formula & symmetry & method & real part of the dielectric constant at a wavelength of 633 nm & imaginary part of the dielectric constant at a wavelength of 633 nm \\
\hline
GaPdRhNi & F$\bar{4}$3m, No. 216 & r²SCAN & 3.2 & 26 \\
Al$_{3}$IrCa$_{2}$ & R$\bar{3}$m, No. 166 & r²SCAN & -9.8 & 14 \\
Ag$_{7}$Pd$_{2}$Ca$_{3}$ & R$\bar{3}$m, No. 166 & r²SCAN & -8.4 & 6.1 \\
Hf6CoGe2 & P-62m & r²SCAN & 0.21 & 21 \\
IrTiSc & P$\bar{6}$2m, No. 189 & r²SCAN & 6.0 & 18 \\
Ba2AgBi2 & C2/m & r2SCAN+rVV10 & 9.9 & 18 \\
Pd$_{7}$Ca$_{2}$SrB$_{2}$ & R$\bar{3}$m, No. 166 & r²SCAN & -2.4 & 17 \\
La2Au3Sn & Pmm2 & r²SCAN & -0.54 & 15 \\
IrMoZr$_{2}$ & Fm$\bar{3}$m, No. 225 & r²SCAN & 3.0 & 25 \\
CuNi$_{2}$Co & R$\bar{3}$m, No. 166 & r²SCAN & -13 & 19 \\
Sc2ZnGa3 & Fmmm & r²SCAN & 4.7 & 22 \\
Sc6NiBi2 & P-62m & r²SCAN & 4.9 & 12 \\